Simulation summary

When V_Si near the interface of HfO2-capped SiO2 on Si(110) (0.6 Å into the Si from interface 4, the lower (110) face of Si against SiO2, at a site bonded to 1 O + 3 Si, Fermi level at the VBM of Si, against Si) is calculated with HSE06 (remark: one site in one model; includes a wider rearrangement of the stack; not checked against measurements), the formation energy (charge -1) is 4.48 eV. When the recoil ejection of SiBr3(SiH) from the surface of initially bare Si(100), with buckled dimers (p(2×2)), then modified (added HBr: 6.8 per nm²) (kick along the outward normal to the group SiBr3(SiH) as a whole, which has 2 Si-Si bonds to the surface and whose Si lies 3.10 Å below the highest atom, 1.18 nm² cell at 0 K) is calculated with HSE06 on r²SCAN geometries (remark: the same calculation in r2SCAN missed its lab check on differences between elements' cohesive energies), the frozen-atom removal energy (to take neutral SiBr3(SiH) far away with every atom frozen) is 4.19 eV.